Simulation summary

A (010)-oriented surface of ordered K0.6Na0.4I [Immm, no. 71] (10.3 Å thick) was studied in HSE, where its electron affinity (EA) equals 1.59 eV.

Pt substituting for Ag in Ba5Ag [P4/mmm] (1 in 4) was studied in HSE, where its substitutional energy equals -0.98 eV.

Within GGA-PBEsol, a neutral Sc-on-Ga antisite in Sc2InGa2N5 [R-3m, no. 166] (40-atom simulation cell) is found to have a calculated widest band gap in the vicinity of the Fermi level of 0.874 eV and a calculated energy of the lowest unoccupied state relative to the highest occupied state of 0.874 eV.

SrPdTe [P-6m2, no. 187] was studied in r²SCAN, where its D(E) averaged from about 0.2 eV below to about 0.2 eV above EF equals 0.043 states/eV per atom.

Within r²SCAN+D3(BJ)-ATM, a (010)-oriented surface of Cd2ZnTe3 [Cc, no. 9] (20.2 Å thick) is found to have a calculated bandgap of 1.59 eV.

Within r²SCAN, a Zr-on-Ti substitution in TiTaN [P3m1, no. 156] (x_Zr = 11.1%) is found to have a D(E) averaged from about 0.4 eV below to about 0.4 eV above EF of 0.278 states/eV per atom.

Within GGA-PBEsol, the neutral P vacancy (site 2 of 2) in Al6P2AsSb3 [P3m1, no. 156] (48-atom simulation cell) is found to have an average outward breathing displacement of the defect's nearest neighbours of -0.351 Å and a maximum host-atom displacement Δr_max of 1.202 Å.

Within r²SCAN+rVV10, the neutral Zn vacancy in KZnSb [P-6m2, no. 187] (24-atom simulation cell) is found to have a calculated widest band gap in the vicinity of the Fermi level of 0.527 eV and a calculated energy of the lowest unoccupied state relative to the highest occupied state of 0.000 eV.